Computed values

crystal	symmetry	theory	remark	calculated band gap [eV]
Ga6PAs2Sb3	P3m1	HSE03	doubtful: the step to a band edge, which was taken from another method's bands, may not hold here	0.0